Calculated properties

chalcopyrite CdGeAs₂, missing arsenic atom by HSE06 (remark: further charges may be stable) → transition level above valence band (+1/-1) 0.20 eV, transition level below conduction band (+1/-1) 0.32 eV
In₂AsP (I-42d, no. 122), native phosphorus interstitial by HSE06 → transition level above valence band (+1/0) 0.79 eV, transition level below conduction band (+1/0) 0.12 eV
GeIrSe (P2₁, no. 4), missing selenium atom, site 2a at 0.15 0.75 0.62 by DD-RSH-CAM → transition level above valence band (0/-1) 0.68 eV, transition level below conduction band (0/-1) 0.46 eV
zinc-blende InP (F-43m), Ti on In's site by HSE06 → transition level above valence band (+1/0) 0.59 eV, transition level below conduction band (+1/0) 0.83 eV; vs lab value: InP (F-43m): defect level below the conduction band = 0.63 eV (for Ti, donor, substitutional, DLTS), defect level below the conduction band = 0.62 eV (for Ti, donor, Ti4+/Ti3+, temperature-dependent Hall effect)
Ca₂TiSnSi₂O₁₀ (P-1, no. 2), missing tin atom by HSE06 → transition level above valence band (+4/+3) 0.50 eV
rooseveltite (BiAsO₄), tungsten replacing arsenic by r²SCAN with HSE06 band edges → transition level above valence band (+1/-1) 3.13 eV, transition level below conduction band (+1/-1) 1.69 eV
Tl₂HfSe₃ (P2₁/m, no. 11), native thallium interstitial by DD-RSH-CAM (remark: further charges may be stable) → transition level above valence band (+1/-1) 0.87 eV, transition level below conduction band (+1/-1) 0.22 eV
Li₄UO₅ (I4/m, no. 87), cobalt replacing uranium by r²SCAN with HSE06 band edges → transition level above valence band (+1/0) 1.09 eV, transition level below conduction band (+1/0) 2.94 eV, transition level above valence band (0/-1) 1.10 eV, transition level below conduction band (0/-1) 2.94 eV
half-Heusler TaPtGa, missing gallium atom by DD-RSH-CAM (remark: further charges may be stable) → transition level above valence band (+1/0) 0.46 eV, transition level below conduction band (+1/0) 0.79 eV, transition level above valence band (0/-1) 0.56 eV, transition level below conduction band (0/-1) 0.69 eV, transition level above valence band (-1/-2) 0.74 eV, transition level below conduction band (-1/-2) 0.51 eV
La₃SbO₃ (C2/m, no. 12), oxygen-on-antimony antisite by DD-RSH-CAM → transition level above valence band (+1/0) 0.43 eV, transition level below conduction band (+1/0) 0.98 eV
Mg₃ZnO₄ (Cm, no. 8), cobalt replacing magnesium, site 2a at 0.25 0 0.92 by r²SCAN with HSE06 band edges → transition level above valence band (+2/+1) 0.47 eV
open-framework Si (Si24) (Cmcm, no. 63), substitutional boron dopant, site 8f at 0 0.03 0.09 by r²SCAN with HSE06 band edges → transition level above valence band (0/-1) 0.03 eV, transition level below conduction band (0/-1) 1.00 eV; vs lab value: Si (Fd-3m): defect level above the valence band = 0.045 eV (for B, acceptor, -/0), defect level above the valence band = 0.045 eV (for B, shallow acceptor)
hexagonal GeO₂, yttrium replacing germanium neighboring phosphorus replacing germanium by HSE06 (remark: the host may rearrange around P_Ge–Y_Ge(+2)) → transition level above valence band (+2/+1) 0.58 eV, transition level below conduction band (+2/+1) 4.97 eV
rutile SnO2 (P42/mnm), F on O's site by HSE06 (remark: further charges may be stable) → transition level above valence band (+1/0) 2.81 eV
glassy Si₃N₄, interstitial carbon atom, mean over sites by HSE06 (remark: this method failed its lab check in oxides; a learned potential made the glass) → transition level above valence band (+2/+1) 1.15 eV, transition level below conduction band (+2/+1) 3.06 eV, transition level above valence band (+1/0) 1.32 eV, transition level below conduction band (+1/0) 2.89 eV, transition level above valence band (0/-1) 2.75 eV, transition level below conduction band (0/-1) 1.46 eV
clinoenstatite (MgSiO3) (P21/c), Ni on Mg's site, site 4e at 0.25 0.65 0.47 by r²SCAN with HSE06 band edges (remark: further charges may be stable) → transition level above valence band (+2/+1) 0.35 eV
SiB₃ (Imma, no. 74), missing boron atom, site 8h at 0 0.07 0.73 by HSE06 → transition level above valence band (+2/+1) 0.25 eV, transition level below conduction band (+2/+1) 1.93 eV, transition level above valence band (+1/-1) 0.27 eV, transition level below conduction band (+1/-1) 1.91 eV
amorphous TiO2, interstitial Pt, mean over sites by r²SCAN (remark: the same calculation in HSE06 failed its lab check; a learned potential made the glass) → transition level above valence band (+2/0) 2.19 eV
hexagonal perovskite Ba₅Ta₄O₁₅, native barium interstitial by r²SCAN with HSE06 band edges → transition level above valence band (+2/+1) 4.49 eV, transition level below conduction band (+2/+1) 0.04 eV
glassy ZnSnO₃, interstitial cobalt atom, mean over sites by HSE06 (remark: this method failed its lab check; a learned potential made the glass; only 3 of 6 sites gave a value; often metastable) → transition level above valence band (+2/+1) 3.28 eV, transition level below conduction band (+2/+1) -0.80 eV
Rb2Zn2AsP (P-6m2), Cr on Zn's site, site 1c at 1/3 2/3 0 by HSE06 → transition level above valence band (0/-1) 1.00 eV, transition level below conduction band (0/-1) 0.18 eV
Sr₃Mg₂Cu₂As₄ (P-3m1, no. 164), iron replacing magnesium by HSE06 → transition level above valence band (0/-1) 0.70 eV, transition level below conduction band (0/-1) 0.29 eV
Sc4In2O9 (P-3c1), interstitial O by r²SCAN with HSE06 band edges → transition level above valence band (+2/+1) 0.41 eV
AgAlGe2O6 (C2/c), Mn on Al's site by r²SCAN with HSE06 band edges (remark: further charges may be stable) → transition level above valence band (+1/0) 0.74 eV, transition level below conduction band (+1/0) 2.50 eV